elementary step RuOF4* → RuF4* + O* on CH3-covered Ru(0001) with 5.9 preadsorbed CH3 per nm², slab cell with a surface area of 1.02 nm² by rev-vdW-DF2 (remark: this method missed its lab check on clean surfaces' barriers; any barrier to entering the layer is left out) => E_TS − E(gas-phase reactant) -4.16 eV
the reaction SiH3N(CH3)2* → N(CH3)2* + SiH3* on Si-terminated tetragonal MoSi2(112) precovered with 8.1 CO per nm², 1.24 nm² cell by r2SCAN+rVV10//rev-vdW-DF2 (remark: the same calculation in rev-vdW-DF2 missed its lab check on clean surfaces' barriers; the layer has a lower arrangement that the search missed; the surface itself rearranges; counts from the reactant's rearranged layer; the top may be too high, as its layer is in a higher form than the reactant's; may include a further rebuilding of the surface) => E_TS − E(gas-phase reactant) 1.91 eV
the reaction Al(N(CH3)2)2(EtCp)* → Al(N(CH3)2)2* + (EtCp)* on Al-terminated Ni2Al3(10-11) by r2SCAN+rVV10//rev-vdW-DF2 (remark: the same calculation in rev-vdW-DF2 missed its lab check) => E_TS − E(gas-phase reactant) -3.13 eV
CH3CH2CH3(ads) → CH3CHCH3(ads) + H(ads) on Al/Cu-terminated θ-CuAl2(101) by RPBE//rev-vdW-DF2 => E_TS − E(gas-phase reactant) 1.90 eV
the reaction Rh(MeCp)(chd)* → Rh(MeCp)* + chd* on Rh(111) precovered with 10.2 H per nm², 1.57 nm² cell, chd: 1,3-cyclohexadiene by RPBE//rev-vdW-DF2 (remark: any barrier to entering the layer is left out; the saddle is mainly another motion than the bond's breaking) => E_TS − E(gas-phase reactant) 2.07 eV
reaction Co(iPr-amd)2* → Co(iPr-amd)* + iPr-amd* on Si-terminated CoSi2(111) precovered with 4.0 I per nm², 1.49 nm² cell, iPr-amd: N,N'-diisopropylacetamidinate by r2SCAN+rVV10//rev-vdW-DF2 (remark: the same calculation in rev-vdW-DF2 missed its lab check on clean surfaces' barriers; a lower path may have been missed; any barrier to entering the layer is left out; may be bound too weakly, as this method favours another spin) => E_TS − E(gas-phase reactant) -0.14 eV
Ir(CH2CHCH2)(CO)3(a) → Ir(CH2CHCH2)(CO)2(a) + CO(a) on Ir(111) precovered with 5.6 × 10¹⁴ NH/cm², slab cell with a surface area of 1.61 nm² by RPBE//rev-vdW-DF2 (remark: the layer has a lower arrangement that the search missed; the layer rearranges into a higher form than its reference, and a lower one may exist; the search may have missed a lower arrangement of the layer) => E_TS − E(gas-phase reactant) -0.40 eV
reaction Mo((CH3)3CN)2(N(CH3)2)2* → Mo((CH3)3CN)(N(CH3)2)2* + (CH3)3CN* on Mo(321) precovered with 16.2 B per nm², slab cell with a surface area of 1.67 nm² by RPBE//rev-vdW-DF2 (remark: the barrier may be far too high, as the path may not begin at the reactant's lowest pose; the surface itself rearranges; only an estimate, as no saddle converged) => E_TS − E(gas-phase reactant) 0.36 eV
the reaction MoOCl3* → MoCl3* + O* on Si-terminated Mo5Si3(110) by optB88-vdW//rev-vdW-DF2 (remark: the same calculation in rev-vdW-DF2 missed its lab check; the barrier may be far too high, as the path may not begin at the reactant's lowest pose) => E_TS − E(gas-phase reactant) -2.63 eV
reaction Ni(iPr-amd)2* → Ni(iPr-amd)* + iPr-amd* on Al/Ni-terminated NiAl(110) precovered with 1.8 CH3CH(CH2)CH3 per nm², 1.64 nm² cell, iPr-amd: N,N'-diisopropylacetamidinate by RPBE//rev-vdW-DF2 (remark: the barrier may be far too high, as the path may not begin at the reactant's lowest pose; the surface itself rearranges; the layer rearranges into a higher form than its reference, and a lower one may exist; any barrier to entering the layer is left out) => E_TS − E(gas-phase reactant) 3.77 eV
the reaction SiH3CH3* → CH3* + SiH3* on Si-terminated TaSi2(10-12) precovered with 6.5 I per nm², 1.53 nm² cell by RPBE//rev-vdW-DF2 (remark: the barrier may be far too high, as the path may not begin at the reactant's lowest pose; the surface itself rearranges; the search may have missed a lower arrangement of the layer; only an estimate, as no saddle converged) => E_TS − E(gas-phase reactant) 3.06 eV
reaction Ni(CH2CHCH2)(Cp)* → Ni(CH2CHCH)(Cp)* + H* on Ni-terminated δ-Ni2Si(100) (axes b < a < c) precovered with 22.9 Ni per nm², slab cell with a surface area of 1.05 nm² by r2SCAN+rVV10//rev-vdW-DF2 (remark: the same calculation in rev-vdW-DF2 missed its lab check on clean surfaces' barriers; the barrier may be too high, as the path starts above the reactants' lowest state; may include the slab's own magnetism; the program warned about an electronic state) => E_TS − E(gas-phase reactant) -3.65 eV